With optB88-vdW, we obtain for Al5GaSb6 in P31m a calculated bandgap of 0.8 eV.

Calculations on YCl3 (yttrium chloride) in P6_3/m with r2SCAN yield an electron effective mass m* of 1.26 mₑ.

With PBEsol, we obtain for TaMo5N6 (tantalum molybdenum nitride) in C2/m (-1.2% [010] uniaxial strain) a maximum first-shell bond length around nitrogen of 2.210 Å and a ⟨ε⊥⟩ of 0.310 %.

With PBE, we obtain for CrTaS4 (chromium tantalum sulfide) in P-6m2 (biaxially strained by +3% in the (0001) plane) an average DOS within approximately ±0.2 eV of the Fermi level of 0.514 states/eV per atom.